DFT results

Task: estimate the r2SCAN+D3(BJ) result for monoclinic W2S3Se (space group P2/m).
Answer: average distance from Se to its 3 nearest neighbors 2.527 Å

Q: What does GGA-PBEsol give for the (100) facet of tetragonal Rb2NiCl5 (space group I4mm) (14.1 Å thick)?
A: The maximum spin magnetic moment on a single atom is 0.656 μB.

Task: estimate the r²SCAN result for orthorhombic Au2GaSn2 (space group Cmc21).
Answer: ΔH_f -0.11 eV/atom

Task: estimate the r²SCAN result for trigonal Ti5NbC3N3 (space group P3m1).
Answer: unit-cell edge length a 3.042 Å and lattice parameter c 14.99 Å

Task: estimate the r²SCAN result for the (100) surface of Nb2In5 (space group P4/mbm) (15.0 Å film).
Answer: WF 4.12 eV

Q: What does r²SCAN give for tetragonal FePtCu2 (space group I-4m2)?
A: The unit-cell edge length a is 3.759 Å, the lattice parameter c is 7.240 Å, the volumetric mass density is 12.27 g/cm3, the avg. NN distance r_NN is 2.609 Å and the closest atom–atom distance is 2.609 Å.

Task: estimate the MS-PBEl result for C substituting for As (site 3 of 3) in Ga2AlAs3 (space group Cc) (1 in 24) (remark: doubtful: it includes the strain energy of another functional's geometry).
Answer: substitutional energy 2.60 eV

Task: estimate the GGA-PBEsol result for the (100) facet of tetragonal YRuZn2 (space group I4/mmm) (6.0 Å thick).
Answer: density of states within about 0.2 eV of the Fermi energy 0.928 states/eV per atom